Calculated properties

## shorted FeCAP made of (001)-oriented Pca21 HfO2 and (111)-oriented, titanium-terminated TiN electrodes, 8 cation layers, rock-salt TiN strained to match the film, abrupt interfaces, single domain, polarization referenced to cubic fluorite
r²SCAN+rVV10 results
remark: the same calculation in HSE06 missed its lab check
EC − EF at the interface that the polarisation points away from: 1.19 eV
electron SBH at the interface on the head side of the polarization vector: 1.19 eV
p-type Schottky barrier with polarisation pointing away from the interface: 3.78 eV
hole barrier Φh at the interface with positive bound polarization charge: 3.79 eV

## (0001)-oriented wurtzite GaN between short-circuited (110)-oriented MoSi2 electrodes, 8 cation planes thick, tetragonal MoSi2 strained to fit the film, single domain
RPBE on r²SCAN+rVV10 geometries results
remark: the same calculation in HSE06 missed its lab check; the electrode is strained by up to 5.8%; an electrode reconstructed; an interface reacted; in GaN, electron barriers came out too high and hole barriers too low
EC − EF at the interface that the polarisation points away from: 0.57 eV
electron SBH at the interface on the head side of the polarization vector: 1.15 eV
p-type Schottky barrier with polarisation pointing away from the interface: 1.43 eV
hole barrier Φh at the interface with positive bound polarization charge: 0.85 eV

## wurtzite-phase Al0.67Sc0.33N(0001) layer between two platinum (111) contacts held at the same potential, 8 cation planes thick, ordered alloy with zigzag chains of the rarer cation, fcc Pt strained to fit the film, abrupt single-domain model, with 1/3 N removed for each outermost cation at its top interface, polarized toward the top interface
r²SCAN+rVV10 results
remark: the same calculation in HSE06 missed its lab check
EC − EF at the interface that the polarisation points away from: 1.65 eV
electron SBH at the interface on the head side of the polarization vector: 0.32 eV
p-type Schottky barrier with polarisation pointing away from the interface: 1.29 eV
hole barrier Φh at the interface with positive bound polarization charge: 2.62 eV

## a shorted capacitor of tetragonal (P4mm) PbTiO3 (001) between SrO-ended SrRuO3(001) electrodes, 17 cation planes thick, ending in TiO2, cubic perovskite SrRuO3 strained to fit the film, abrupt single-domain model, with Zr in place of all the outermost cations at its top interface, polarized away from the top interface
PBEsol with a finer k-mesh on r²SCAN+rVV10 geometries results
remark: the same calculation in HSE06 missed its lab check; sensitive to spin; carriers spilled into the film in r2SCAN+rVV10, so barriers and fields reflect a pinned band edge, not the interface
EC − EF at the interface that the polarisation points away from: 0.75 eV
electron SBH at the interface on the head side of the polarization vector: -0.24 eV
p-type Schottky barrier with polarisation pointing away from the interface: 0.89 eV
hole barrier Φh at the interface with positive bound polarization charge: 1.87 eV